DFT (PBEsol) predicts that Ir_4 cluster supported on a WS2 monolayer (unreacted on the surface) (remark: the same calculation in r2SCAN+rVV10 missed its lab check) has an energy of the heaped or upright form less the flat-lying form of -1.13 eV.

DFT (PBEsol) predicts that Pb-doped rutile TiO2 with 1 Pb replacing Ti and 1 O vacancy per 8 formula units (lowest-energy configuration in the search, zero-stress geometry, symmetry Cm) (remark: not checked against measurements; the rutile cell is partly reconstructed) has a lowest optical phonon frequency ω(Γ) for the 23-atom cell with no LO-TO correction of 63 cm⁻¹ and a frequency of the highest zone-center optical mode (23 atoms per cell, no LO/TO splitting) of 835 cm⁻¹.

PBE0-D3(BJ) gives the gas-phase reaction Mo(NMe2)6 + NH3 → Mo(NH2)(NMe2)5 + HNMe2 (remark: not checked against measurements) a reaction enthalpy ΔH_r at T = 298 K of 16.5 kJ/mol and an entropy of reaction at 298 K and 1 bar of 53 J/(mol K).

HSE06 (partly with r2SCAN force constants) + T-matrix and Boltzmann transport gives Ru replacing Si in 4H-silicon carbide (No. 186) (polytype 4H, site Si_h, defect charge q = 0, directional avg.) (remark: the same calculation in r2SCAN missed its lab check; from a small supercell, whose images affect the defect strongly) a phonon thermal conductivity at room temperature and a defect density of 1 × 10¹⁷ cm⁻³ of 466 W m⁻¹ K⁻¹, a phonon thermal conductivity at room temperature and a defect density of 1 × 10¹⁸ cm⁻³ of 432 W m⁻¹ K⁻¹, a lattice thermal conductivity at room temperature for a defect concentration of 1 × 10¹⁹ cm⁻³ of 337 W m⁻¹ K⁻¹ and a phononic thermal conductivity at room temperature with 1 × 10²⁰ defects per cubic centimeter of 184 W m⁻¹ K⁻¹.

a collision-limit estimate on ωB97M-V//PBE0-D3(BJ) gives the gas-phase reaction SbCl2(OH) → SbCl2 + OH (remark: not checked against measurements) an upper bound on log10(k∞/s⁻¹) at 200 °C of -21.2, an upper bound on log10(k∞/s⁻¹) at 300 °C of -14.4 and an upper bound on log10(k∞/s⁻¹) at 400 °C of -9.7.

DFT (PBEsol) gives a substitutional Ag dopant in alpha-cobalt a site-projected magnetic moment at the solute, μ_solute of 0.1 μB and a difference in total spin moment between the defective and perfect supercells, M(defect) − M(perfect) of -1.7 μB.

r2SCAN+rVV10 predicts that 2L-SnS2 (antiparallel, AbC AcB → AbC BaC sliding) (in-plane lattice strained -2% along both axes, site letters run upward, cations lowercase and anions uppercase) (remark: not checked against measurements) has a γ_DW (shear, Frenkel-Kontorova) of 0.737 eV/nm, a tensile domain-wall energy per unit length in the FK model of 1.214 eV/nm and a tensile domain wall width (Frenkel-Kontorova model) of 6.97 nm.

HSE06 ΔSCF on r2SCAN+rVV10 geometries predicts that a surface N atom (bonded to 2 H and Si, and to Ga of the adsorbate; donating an H bond to N; level with the adsorbate-free surface's top heavy atom) beside the adsorbed product of the step N-GaEt2* + NH3 → N-GaEt(NH2)* + C2H6 (earlier: GaEt3 binds at N-H and loses Et as C2H6) on β-Si3N4 (0001) with surface densities of 6.0 nm⁻² for NH2 and 6.0 nm⁻² for NH (surface concentration Γ = 0.67 nm⁻²) (remark: its lab check passed, but had no case like this; the product may have lower forms) has a binding energy E_b of the nitrogen 1s level with respect to the vacuum level of the surface without adsorbates (calibrated to one measured line) of 403.05 eV and a N 1s binding energy shift relative to the substrate peak of 2.61 eV.

rev-vdW-DF2 gives Nb-covered NbSi2(10-12) surface with Si termination (atomic Nb adlayer) (slab area 1.53 × 10⁻¹⁴ cm² per cell) (remark: not checked against measurements; the surface itself rearranges; may be far too high, as forms that rebuild the surface were set aside) a mean energy of formation per adsorbate from Nb(s) at 6.5 per nm² of 0.17 eV and a mean energy of formation per adsorbate from Nb(s) at 7.8 per nm² of 0.18 eV.

DFT (r2SCAN) predicts that F on O's site in amorphous In-Zn oxide (In:Zn = 1:2) (charge -1, as a fluoride ion, with two electrons trapped near it, with F bonded to Zn at 1.97 Å, Zn at 2.07 Å, Zn at 2.16 Å) (remark: a learned potential made the glass; in a larger cell the conduction band may take its electrons) has a highest harmonic frequency from a partial Hessian of the defect atoms only of 374 cm⁻¹ and an atoms-in-molecules (AIM) charge on that fluorine atom of -0.80 e.

ωB97M-V//ωB97X-D3(BJ) gives the gas-phase dissociative ionization e⁻ + GeHMeCl2 → GeHMeCl⁺ + Cl + 2 e⁻ (remark: not checked against measurements) a thermodynamic threshold energy at 0 K of 11.56 eV.

r2SCAN+rVV10//rev-vdW-DF2 predicts that the sublimation 1/3 Cu3(C5H4F3N2)3(s) → CuC5F3H4N2(g) (C5H4F3N2 has SMILES Cc1cc(C(F)(F)F)n[n-]1) (molecular crystal, space group Cc, 2 formula units per primitive cell) (remark: the same calculation in rev-vdW-DF2 missed its lab check on differences between like compounds) has an energy of sublimation in the static-lattice approximation of 357.1 kJ/mol and an approximate solid-to-gas enthalpy change at 298 K (static energy change − 2RT) of 352.2 kJ/mol.

RPBE on rescaled r2SCAN geometries gives a free-standing 1.24 nm diameter [0001] nanowire of Os (P63/mmc) (37 atoms per repeat) (remark: functionals differ widely on its moments) a maximum atomic magnetic moment of 0.45 μB, an algebraically smallest magnetic moment on any atom (largest moment defined as positive) of -0.34 μB and a signed sum of atomic magnetic moments in the 37-atom cell of 1.41 μB.

TASK predicts that missing O atom near the interface of amorphous HfO2 with amorphous In3GaZn2O8 (d = 4.0 Å from interface 1 into a-In3GaZn2O8, first shell 3 In / 1 Zn) (remark: one site in one model; the glass itself may hold the carrier; the defect moves or rebonds away from this site; not converged with the cell's size; a lower structure may be missing; the same calculation in HSE06 missed its lab check) has an ε(+2/0) − E_VBM, a-In3GaZn2O8 of 1.74 eV.

r2SCAN+rVV10 gives benzaldehyde adsorbed on hydroxylated anatase TiO2(001), with 4.7 terminal OH per nm² (molecular adsorbate, areal density 0.78 nm⁻²) (remark: the real surface's reconstruction is left out) a slab deformation energy of 0.07 eV, a deformation energy of the adsorbate of 0.02 eV, an adsorbate-surface interaction energy E_int at the adsorbed geometry of -1.03 eV and a non-local van der Waals contribution to the adsorption energy of -0.40 eV.

LAK + Boltzmann transport with a constant relaxation time predicts that the tantalum iron phosphide TaFeP (No. 62) (at the r2SCAN equilibrium geometry, lattice constants ordered b < a < c) (remark: the same calculation in r2SCAN missed its lab check on Hall coefficients for a constant mean free path) has an ordinary R_H at 295 K (H ∥ a, low-field limit, negative if electron-like) of -8.65 ×10⁻¹⁰ m³/C, a low-field ordinary Hall constant at 295 K for a field applied along the b direction (positive if hole-like) of 3.27 ×10⁻¹⁰ m³/C, a 295 K low-field ordinary Hall coefficient (B along c, electrons negative, holes positive) of -10.3 ×10⁻¹⁰ m³/C and a directional mean of the ordinary Hall coefficient for ω_cτ ≪ 1 at 295 K (R_H < 0 for electrons) of -5.24 ×10⁻¹⁰ m³/C.

r2SCAN with spin–orbit coupling predicts that stumpflite (PtSb) (crystal structure from r2SCAN) has an average carrier speed at the Fermi level of 8.73 ×10⁵ m/s.

DFT (r2SCAN) gives an O atom (bonded to 2 In and 2 Zn; 2.93 Å from the defect) at interstitial H (charge +1; as a hydroxyl; nearest metals In at 2.5 Å, In at 2.7 Å, In at 2.8 Å, Zn at 2.8 Å and In at 2.9 Å) in amorphous multicomponent oxide with In, Ga and Zn cations in a mole ratio of 2:1:2 (remark: such values missed their lab check; a learned potential made the glass; includes a lasting rearrangement of the glass; the sign means little, as η is near 1) a ¹⁷O quadrupolar coupling constant C_Q of 3.18 MHz and an EFG asymmetry parameter η of 0.99.

RPBE//r2SCAN+rVV10 predicts that the reaction Ge2H6(g) → GeH3* + GeH3* (dissociative adsorption) at the two atoms of one dimer (bare Si and bare Si) on H-terminated Si(001)-(2×1) apart from the reaction site, with one Ga atom in the nearest equivalent top-layer site not bonded to the reaction site (Ga not H-terminated, 2.36 nm² slab cell) (remark: not checked against measurements) has a ΔE_ads before reaction (negative if bound) of 0.08 eV and a reaction energy from separated reactants to product of -1.88 eV.

a mean-field microkinetic model on r2SCAN+rVV10//rev-vdW-DF2 (worse than guessing on published processes) predicts that thermal ALD of Ir on Ir(111) using Ir(acac)(CO)2 and NH3 (doses: 10 Pa for 2 s then 100 Pa for 10 s, with 5 s purges, acac: acetylacetonate) (remark: this model missed its lab check; the model has no sink for the precursor's carbon, so any that stays limits growth; no sign that the precursor is stable) has an upper temperature limit of the ALD window (scanned from 50 to 400 °C) of 350 °C.

optB88-vdW//rev-vdW-DF2 predicts that BHOC(CH3)(CHC(CH3)(O)) adsorbed on Mo(321) (remark: the same calculation in rev-vdW-DF2 missed its lab check) has an E_f (vs. BH3(g), H2O(g), CH4(g), H2(g)) of 0.26 eV.

DFT (r2SCAN) predicts that an O atom (of a hydroxyl; neighbours Ga at 1.96 Å (which has 5 O), Zn at 1.98 Å (4 O); H at 0.968 Å; 0.97 Å from the defect) at interstitial H (charge -1; as a hydroxyl; nearest metals Ga at 2.4 Å, Zn at 2.5 Å, Ga at 3.1 Å, Ga at 3.6 Å and Zn at 3.6 Å) in amorphous InGaZnO4 of low density (5.24 g/cm³) (remark: not checked against measurements; a learned potential made the glass; it may ionize in a larger cell; metals trap two of the electrons, and in HSE06 such forms are almost never as stable as charge +1; includes a lasting rearrangement of the glass; without the cell's charged background, about 0.2 eV higher per unit of positive charge; with the core hole its sign may differ) has an initial-state contribution to the O 1s binding energy shift from the average over O atoms in the defect-free film of 0.26 eV and an initial-state chemical shift of the O 1s XPS binding energy from the same atom's defect-free value of 0.71 eV.

transition-state theory on RPBE//r2SCAN+rVV10 predicts that the reaction O-H* + Si2H6 → O-SiH3* + SiH4 (first ligand exchange) on amorphous SiO2 with a surface OH concentration of 4.1 per nm² (slab model with a 1.45 nm² lateral cell) (remark: r2SCAN+rVV10 missed its lab check on barriers; one patch of a glass that a learned potential made) has a lg(r/s⁻¹) per free surface site, gas → TS, 1 Torr, 100 °C of -26.3, a lg(r/s⁻¹) per free surface site, gas → TS, 1 Torr, 200 °C of -20.5, a lg(r/s⁻¹) per free surface site, gas → TS, 1 Torr, 300 °C of -16.7 and a lg(r/s⁻¹) per free surface site, gas → TS, 1 Torr, 400 °C of -13.9.

r2SCAN+rVV10 gives a free-standing (110) film of 6 cation layers cut from tetragonal (P42/nmc) ZrO2 (indexed on a 3.6 × 3.6 × 5.2 Å cell, at +3% biaxial strain, bare, held to its symmetry) (remark: not checked against measurements; keeps its phase only while its symmetry is held) a surface stress component parallel to the 5.24 Å lattice vector (positive = tensile) of 3.47 N/m, a surface stress f_⊥ (perpendicular to the 5.24 Å cell edge, positive for tension) of 6.86 N/m and a magnitude of the shear component of the surface stress along the 5.24 Å axis of 0.01 N/m.

BEEF-vdW on rev-vdW-DF2 geometries gives an ordered monolayer of the phosphonic acid C10H6F17O3P (R-PO(OH)2 → RPO3H* + ½ H2, R = 1H,1H,2H,2H-perfluorodecyl) on clean Cu(100) (coverage 3.16 molecules nm⁻², 1 per surface cell) (remark: this kind of calculation missed its lab check; such changes were mostly too negative) an overlayer-induced change in work function ΔW of 0.43 eV.

ωB97X-D3(BJ) predicts that gaseous POF2⁺ (singlet, cation of: difluorooxophosphorus) has a Hirshfeld charge of the phosphorus atom of 0.99 e, a Hirshfeld charge of the oxygen atom of -0.13 e and a Hirshfeld (stockholder) charge of each F atom of 0.07 e.

r2SCAN+rVV10 gives the reaction O-H* + SnMe(NMe2)3 → O-SnMe(NMe2)2* + HNMe2 (first ligand exchange) on OH-covered wurtzite ZnO(0001) with 5.6 bridging OH groups per nm² (slab model with a 1.08 nm² lateral cell) (remark: this method missed its lab check on barriers; the polar slab has an unscreened field) a forward reaction barrier from the adsorbed state of 0.28 eV, a transition state energy with respect to the isolated reactants of -1.80 eV, a backward barrier from the adsorbed products of 0.50 eV and an overall energy barrier including desorption (largest rise from any state to a later one) of 0.53 eV.

r2SCAN+rVV10 predicts that a free-standing (001) slab of nonpolar orthorhombic (Pbcn) Hf0.5Zr0.5O2 with 2 cation layers (hkl relative to a 5.0 Å × 5.7 Å × 5.2 Å cell, alternating Hf and Zr cation planes, unpassivated) (remark: not checked against measurements; the film left that phase as it relaxed, and what it became depends on the search) has an out-of-plane distance between metal-ion layers 1 and 2, numbered from each free surface and averaged over the two of 2.747 Å.

r2SCAN on HSE06 geometries predicts that N replacing O neighboring a Ga vacancy in beta-gallium(III) oxide (charge +3, spin 1/2, on the Ga site with 4 O at a mean 1.84 Å and the O site with 3 Ga at a mean 1.91 Å, about Cs symmetry, nucleus: Ga with 5 O at 1.89 to 2.03 Å, 3.27 Å from the atom with the most spin, mean of 2 alike) has a ⁶⁹Ga nuclear quadrupole coupling eQV_zz/h of 18.4 MHz and a spin density integrated over the atom's Voronoi cell of 0.003 electrons.

LDA on r2SCAN+rVV10 geometries predicts that a free-standing (100)-cut membrane of rutile-structured SnO2 (P42/mnm) comprising 8 cationic layers (clean slab) (remark: not checked against measurements) has a γ_surf (mean of both faces) of 1.54 J m-2, an energy with the rutile-structured bulk (P42/mnm) taken as zero of 364.2 meV per cation and a size of the vacuum-level shift from one face to the other of 0.01 eV.

scalar-relativistic ωB97M-V gives an isolated pair of neutral K and In atoms (lowest electronic state found, relative to the separate atoms) (remark: not checked against measurements) an interaction energy at a separation of 2 Å of 4.456 eV, an interaction energy at a separation of 2.2 Å of 2.235 eV, an interaction energy at a separation of 2.4 Å of 1.027 eV, an interaction energy at a separation of 2.6 Å of 0.388 eV, an interaction energy at a separation of 2.8 Å of -0.024 eV and an interaction energy at a separation of 3 Å of -0.319 eV.

DFT (r2SCAN) predicts that cadmium-doped tetragonal HfO2 (space group P42/nmc) with Cd on 3.12% of its cation sites and compensating vacancies on 1.56% of its O sites (zero external stress, random alloy modelled by one Hf31CdO63 SQS) (remark: the same calculation in r2SCAN+rVV10 missed its lab check; the tetragonal cell has distorted in this method) has a total energy relative to the ferroelectric orthorhombic phase (Pca21) of 60.6 meV per formula unit.